Simulation summary

When Zn solute atom at the Σ9 (221) symmetric tilt grain boundary about the [1-10] axis in body-centred cubic Mo (substituting for Mo 0.8 Å from the boundary plane, one solute atom per 0.89 nm²) is calculated with r²SCAN (remark: this method missed its lab check), the energy change on moving the solute from a substitutional site in bulk Mo to the segregation site is -0.68 eV. When Pt at the coincidence boundary between Mo (001) and TiN (001) (substituting for Mo 3.1 Å from the interface plane, one solute atom per 0.79 nm², matched at 8:9 surface cells, rotated by 45°, TiN strained by -0.7% and -0.7%) is calculated with r²SCAN (remark: not checked against measurements; an idealized interface, with no sites tried inside the TiN), the energy change on moving the solute from a substitutional site in bulk Mo to the segregation site is -1.30 eV. When F at the Mo(110)/TaN(0001) coincidence interface with Ta-terminated WC-type TaN (one solute atom per 1.05 nm², matched at 15:14 surface cells, rotated by 0.4°, TaN strained by 1.4% and -0.7%) is calculated with PBEsol (remark: not checked against measurements; an idealized interface, with no sites tried inside the TaN), the ΔE_seg for the most stable segregation site, bulk Mo substitutional reference (negative = attractive) is -1.62 eV. When manganese at the coincidence-lattice interface of molybdenum (110) with the (0001) face of β-phase Si3N4 (one solute atom per 1.05 nm², matched at 15:2 surface cells, rotated by 19.5°, Si3N4 strained by 3.6% and 1.5%) is calculated with r²SCAN (remark: not checked against measurements; an idealized interface, with no sites tried inside the Si3N4), the ΔE_seg for the most stable segregation site, bulk Mo substitutional reference (negative = attractive) is -0.71 eV. We ran PBEsol on Si at the coincidence interface of Mo(110) with Ru(0001) (one solute atom per 1.05 nm², matched at 15:16 surface cells, rotated by 24.7°, Ru strained by 3% and 0.9%) (remark: not checked against measurements; an idealized interface, with no sites tried inside the Ru) and found that its ΔE_seg for the most stable segregation site, bulk Mo substitutional reference (negative = attractive) is -0.54 eV. When Ti segregated to the coincidence interface between Mo(110) and Si-terminated 3C-SiC(111) (substituting for Mo 1.0 Å from the interface plane, one solute atom per 0.84 nm², matched at 6:5 surface cells, rotated by 19.5°, SiC strained by 2.3% and 0.2%) is calculated with r²SCAN (remark: not checked against measurements; an idealized interface, with no sites tried inside the SiC), the energy change on moving the solute from a substitutional site in bulk Mo to the segregation site is -0.17 eV.